Computed values

[WC] AlNbO4 [P-4m2] (remark: doubtful): electron effective mass = 0.70 electron masses
[DFT-PBE] hexagonal AlN [P6₃/mmc, hexagonal], uniaxial [11-20] strain of +1.5% (remark: doubtful): electron effective mass = 0.43 electron masses
[DFT-PBE] trigonal Cu₃In₂AlO₆ [P-3m1, trigonal]: electron effective mass = 0.57 electron masses
[DFT-PBEsol] tetragonal Si₂CGe [I-42d, tetragonal], (001)-plane biaxial strain: +1% (remark: doubtful: the gap is so narrow that the bands may be inverted): electron effective mass = 0.24 electron masses
[GLLB-SC] CdZnTe2 [Cm], +3% biaxial strain in the (001) plane, other dimensions held: electron effective mass = 0.08 electron masses
[DFT-PBE] cubic Ba₂ZrPbO₆ [Fm-3m, cubic], (111)-plane biaxial strain: -1.5%: electron effective mass = 0.37 electron masses
[DFT-PBEsol] rhombohedral Ag₂HCl [R-3m, rhombohedral] (remark: doubtful: the gap is so narrow that the bands may be inverted): electron effective mass = 0.06 electron masses
[PW91] monoclinic GaAl₃O₆ [Cm, monoclinic], uniaxial [001] strain of -0.8%: electron effective mass = 0.34 electron masses